| Compound | System | Theory | Remark | Result |
|---|---|---|---|---|
| polar Pca2_1 Hf0.5Zr0.5O2(001) slab between the (110) faces of two molybdenum electrodes shorted together | 8 cation planes thick, ordered alloy, bcc Mo strained to fit the film, abrupt single-domain model, polarization counted from cubic fluorite, with Ta in place of all the outermost cations and 1/2 O added for each outermost cation at its top interface | r2SCAN+rVV10 | not checked against measurements | difference in average electron barrier height of the two interfaces (polarization up minus down) -0.31 eV; up-polarity energy with respect to down polarity -0.48 J/m2; top-electrode voltage at which both polarization states are equally stable (to first order) 0.49 V |
| a shorted capacitor of tetragonal (P4mm) BaTiO3 (001) between TiC(001) electrodes | 16 cation planes thick, ending in TiO2 below and BaO above, rock-salt TiC strained to fit the film, abrupt single-domain model | r2SCAN+rVV10 | not checked against measurements; the electrode is strained by up to 8.2%; sensitive to the k-mesh; carriers spilled into the film in r2SCAN+rVV10, so barriers and fields reflect a pinned band edge, not the interface | difference in average electron barrier height of the two interfaces (polarization up minus down) 0.68 eV |
| a shorted capacitor of tetragonal (P4mm) BaTiO3 (001) between Ru-ended RuAl(001) electrodes | 16 cation planes thick, ending in TiO2 below and BaO above, CsCl-type RuAl strained to fit the film, abrupt single-domain model | PBEsol on r2SCAN+rVV10 geometries | not checked against measurements; the electrode is strained by up to 5.9%; carriers spilled into the film in r2SCAN+rVV10, so barriers and fields reflect a pinned band edge, not the interface | difference in average electron barrier height of the two interfaces (polarization up minus down) 0.25 eV |
| polar Pca2_1 Hf0.5Zr0.5O2(111) slab between the (0001) faces of two ruthenium electrodes shorted together | 6 cation planes thick, ordered alloy, hcp Ru strained to fit the film, abrupt single-domain model, polarization counted from cubic fluorite, with 1/2 O removed and 1/2 N added for each outermost cation at its top interface | RPBE on r2SCAN+rVV10 geometries | not checked against measurements | difference in average electron barrier height of the two interfaces (polarization up minus down) -0.13 eV; up-polarity energy with respect to down polarity -0.24 J/m2 |
| wurtzite-phase Al0.67Sc0.33N (0001) layer between two grounded Ti-terminated TiN (111) contacts | 8 cation planes thick, ordered alloy with zigzag chains of the rarer cation, rock-salt TiN strained to fit the film, abrupt single-domain model, with 1 N added for each outermost cation at its top interface | RPBE on r2SCAN+rVV10 geometries | not checked against measurements; the electrode is strained by up to 5.6%; an electrode reconstructed | difference in average electron barrier height of the two interfaces (polarization up minus down) -0.48 eV; up-polarity energy with respect to down polarity -2.05 J/m2 |
| short-circuited Pd(001)/PbTiO3(001)/Pd(001) capacitor with a tetragonal P4mm film | 16 cation planes thick, ending in TiO2 below and PbO above, fcc Pd strained to fit the film, abrupt single-domain model | RPBE on r2SCAN+rVV10 geometries | not checked against measurements; carriers spilled into the film in r2SCAN+rVV10, so barriers and fields reflect a pinned band edge, not the interface | difference in average electron barrier height of the two interfaces (polarization up minus down) 0.18 eV |
| shorted PbTiO3 FeCAP (P4mm phase, (001) orientation) with SrO-terminated SrRuO3(001) on both sides | 17 cation planes thick, ending in TiO2, cubic perovskite SrRuO3 strained to fit the film, abrupt single-domain model, with Hf in place of all the outermost cations at its top interface | r2SCAN+rVV10 | not checked against measurements; sensitive to spin; a band edge is near the Fermi level in r2SCAN+rVV10, so carriers may spill into the film; carriers spilled into the film in r2SCAN+rVV10, so barriers and fields reflect a pinned band edge, not the interface | difference in average electron barrier height of the two interfaces (polarization up minus down) 0.60 eV |
| polar Pca2_1 Hf0.5Zr0.5O2(001) slab between the (110) faces of two tungsten electrodes shorted together | 8 cation planes thick, ordered alloy, bcc W strained to fit the film, abrupt single-domain model, polarization counted from cubic fluorite, with 1/2 O removed and 1/2 F added for each outermost cation at its top interface | TASK on r2SCAN+rVV10 geometries | not checked against measurements | difference in average electron barrier height of the two interfaces (polarization up minus down) 0.07 eV |